Simulation summary

Formula; Case; Functional; Remark; H dissociation energy to interstitial H 5.0 Å into a-InGaZnO4, EF at mid-gap of a-InGaZnO4 [eV]
W on Ga's site with added H near the interface of amorphous SiO2 on amorphous InGaZnO4 (model 2); 2.5 Å into the amorphous InGaZnO4 from interface 1; r2SCAN; "one site in one model; includes a wider rearrangement of the stack; the passivant doesn't stay bonded at the defect; binding against interstitial H probably comes from the glass's unlike sites, not an attraction; an unsure charge correction; its depth differs with its charge; not checked against measurements"; 0.68